Calculated properties

Compound; System; Theory; Remark; Result
clean TiN (100) facet; "reaction [C6H6N]* + TiBr4 → Br* + [C6H6N]TiBr3 at a full inhibitor layer of aniline (bound by aniline → C6H6N* + ½ H2; 4.5 per nm²), 1.78 nm² cell, gas at 10 Pa"; transition-state theory on optB88-vdW//r2SCAN+rVV10; "not checked against measurements; with estimated vibrations"; "Arrhenius activation energy Ea with the adsorbed state as initial state, T = 400 °C 2.17 eV; common logarithm of the forward reaction rate coefficient (per second, from the adsorbed state) at 400 °C -4.2; log10 of the reaction probability per surface collision at 400 °C -17.8"
amorphous HfO2 surface bearing 6.7 OH groups per nm²; "tetrakis(dimethylamido)hafnium adsorbed on a full inhibitor layer of CF3C2H4SH (bound by CF3C2H4SH + OH* → C3H4SF3* + H2O; 3.3 per nm²), 1.19 nm² cell, gas at 10 Pa"; transition-state theory on rev-vdW-DF2//r2SCAN+rVV10; "not checked against measurements; one patch of a glass that a learned potential made; with estimated vibrations"; common logarithm of the fraction of sites occupied by the intact molecule at equilibrium at 250 °C, disregarding reactions -9.4
amorphous SiO2 surface bearing 4.1 OH groups per nm²; "reaction [C6H5O]* + MoO2Cl2 → Cl* + [C6H5O]MoO2Cl at a full inhibitor layer of phenol (bound by phenol + OH* → C6H5O* + H2O; 4.1 per nm²), less one molecule per cell,, 1.45 nm² cell"; optB88-vdW//r2SCAN+rVV10; "not checked against measurements; one patch of a glass that a learned potential made; the slab has a lower form"; "transition-state energy relative to the separated reactants 1.22 eV; activation barrier relative to the adsorbed state 1.87 eV; ΔE_rxn (separated reactants → adsorbed products) 0.25 eV; reaction energy to the fully separated products, referenced to the separated reactants 0.93 eV"